{"compound": "tetragonal Al4CN2O", "space_group": "I-42m", "system": "neutral N on the C site (N_C), periodic cell with 40 atoms", "method": "HSE", "calculated largest spacing between adjacent energy levels near the Fermi level [eV]": 2.979, "calculated ε(lowest unoccupied) − ε(highest occupied) [eV]": 0.000}
{"compound": "WReS4", "space_group": "Pmmn", "system": "sheet, 1 layer", "method": "rVV10", "work function [eV]": 4.58}